Computed values

Formula & Symmetry & Functional & Result \\
\hline
K5SbO4F2 & Amm2, #38 & r²SCAN & hole mass along the a-axis 3.9 m_0; hole effective mass along the b axis 45 m_0 \\
La2TiPdAs2O2 & P-4m2, #115 & r²SCAN & hole effective mass mh* in the (001) plane 0.51 m_0 \\
NaGeWO5 & C2/c, #15 & r²SCAN+U & hole effective mass at 4° from the c axis 1.5 m_0; hole effective mass at 4° from the normal to the bc plane 5.8 m_0; hole effective mass along the b axis 13 m_0 \\
Tl3Er3ZrSe8 & R-3m, #166 & r²SCAN+rVV10 & hole effective mass mh* in the (001) plane 0.59 m_0; hole effective mass along [001] 0.16 m_0 \\
KAlWO5 & C2/c, #15 & r²SCAN & effective mass of holes normal to the (100) plane 3.0 m_0; hole effective mass along the b axis 5.4 m_0; hole effective mass along [001] 6.6 m_0 \\
Li2MgZrTe4 & P2/m, #10 & r²SCAN+rVV10 & hole effective mass along the b axis 0.21 m_0; hole mass along the a-axis 0.42 m_0; hole effective mass mh* normal to the (001) plane 2.0 m_0 \\
C8H8N2O4S2 & P21/c & r²SCAN+rVV10 & hole effective mass at 15° from [101] 8.0 m_0; hole effective mass at 9° from [10−1] 12 m_0; hole effective mass along the b axis 19 m_0 \\
RbAgZrBr6 & P-31c, #163 & r²SCAN+rVV10 & hole effective mass mh* in the (001) plane 7.0 m_0 \\
CsPuHBr6 & P1, #1 & r²SCAN+rVV10 & hole effective mass at 11° from the c axis 2.4 m_0; hole effective mass at 10 degrees from the crystallographic a direction 8.1 m_0 \\
HgP2 & P43212, #96 & r²SCAN & hole effective mass mh* in the (001) plane 0.86 m_0; hole effective mass along [001] 0.38 m_0 \\
Ag2MoO4 & Cm & r²SCAN & hole effective mass at 21° from [101] 1.8 m_0; hole effective mass along the b axis 6.1 m_0; mh* along [10−1] 9.7 m_0 \\
PbSn(AsO4)2 & C2/m, #12 & r²SCAN & hole effective mass at 3 degrees from the crystallographic a direction 2.6 m_0; effective hole mass along a direction tilted 3° from the normal to the a–b plane 4.8 m_0; hole effective mass along the b axis 6.0 m_0 \\
InSb3Se6 & P21/m, #11 & r²SCAN+rVV10 & hole effective mass along [001] 0.24 m_0; hole effective mass along the b axis 0.49 m_0; hole mass along the a-axis 2.5 m_0 \\
VOF3 (vanadium oxytrifluoride) & Cmc21, #36 & r²SCAN+rVV10 & hole effective mass along [001] 8.7 m_0; hole effective mass along the b axis 17 m_0; hole mass along the a-axis 37 m_0 \\
Bi4GeTe6S & P-3m1, #164 & r²SCAN+rVV10 & hole effective mass mh* in the (001) plane 0.24 m_0; hole effective mass along [001] 0.91 m_0 \\
Li3Mg5SnAs3 & R3m, #160 & r²SCAN & hole effective mass mh* in the (001) plane 0.31 m_0 \\